{"compound": "4H-SiC", "system": "Sn replacing C, 4H polytype, hexagonal (h) C site, neutral, 1e20 defects/cm³, 300 K, relaxation-time approximation", "method": "HSE06 (partly with r²SCAN force constants) + T-matrix and Boltzmann transport", "remark": "the same calculation in r2SCAN missed its lab check; from a small supercell, whose images affect the defect strongly", "frequency below which phonons carry 50% of the heat [THz]": 2.6, "mean free path below which phonons carry 50% of the heat [nm]": 800}
{"compound": "C", "space_group": "Fd-3m, no. 227", "system": "substitutional Pd atom, charge +2, no free-carrier scattering, 1e20 defects/cm³, 300 K, relaxation-time approximation", "method": "PBEsol (partly with r²SCAN force constants) + T-matrix and Boltzmann transport", "remark": "the same calculation in r2SCAN missed its lab check on dopants that give free carriers; from a small supercell, whose images affect the defect strongly", "frequency below which phonons carry 50% of the heat [THz]": 12, "mean free path below which phonons carry 50% of the heat [nm]": 180}
{"compound": "zinc-blende GaAs", "space_group": "F-43m", "system": "Hf on Ga's site, charge +1, no free-carrier scattering, 1e20 defects/cm³, 300 K, relaxation-time approximation", "method": "PBEsol (partly with r²SCAN force constants) + T-matrix and Boltzmann transport", "remark": "the same calculation in r2SCAN missed its lab check on dopants that give free carriers; the defect's scattering is probably a little low; from a small supercell, whose images affect the defect strongly", "frequency below which phonons carry 50% of the heat [THz]": 1.3, "mean free path below which phonons carry 50% of the heat [nm]": 110}
{"compound": "ZnInGaO4", "space_group": "R3m, no. 160", "system": "As replacing Ga, ordered model, charge +2, no free-carrier scattering, 1e20 defects/cm³, 300 K, relaxation-time approximation", "method": "PBEsol (partly with r²SCAN force constants) + T-matrix and Boltzmann transport", "remark": "the same calculation in r2SCAN missed its lab check on dopants that give free carriers; the defect's scattering is probably a little low; the real, disordered material conducts heat much less well", "frequency below which phonons carry 50% of the heat [THz]": 1.5, "mean free path below which phonons carry 50% of the heat [nm]": 220}